{"compound": "AlB2", "space_group": "P6/mmm, #191", "system": "Au_{Al}, Au doping level: 6.25%", "method": "LAK", "near-Fermi-level density of states (DOS, window half-width ≈ 0.4 eV) [states/eV per atom]": 0.131}
{"compound": "Zr2AuAl2", "space_group": "P4/mbm, #127", "method": "DFT (PBEsol)", "heat of formation [eV per atom]": -0.60}
{"compound": "TaWSi4", "space_group": "P4/mmm, #123", "method": "SOGGA", "heat of formation [eV per atom]": -0.59}
{"compound": "Ti4Mo2Ge5", "space_group": "C2/c, #15", "method": "DFT (r2SCAN)", "lattice parameter a [angstrom]": 9.444, "lattice parameter b [angstrom]": 16.82, "lattice constant c [angstrom]": 5.189}